Computed values

| Crystal | Space group | Case | Theory | Remark | Highest optical phonon frequency at Γ [1/cm] |
|---|---|---|---|---|---|
| Au2In2Sb | #164 | -4.5% [11-20] uniaxial strain | r²SCAN | without LO-TO splitting | 145 |
| potassium oxide (K2O) | #62 | - | r²SCAN | without LO-TO splitting | 331 |